DFT results

## LiCu2TaSe4 (001) surface (space group P-42m)
r²SCAN results
remark: may be polar
surface formation energy: 0.51 J/m²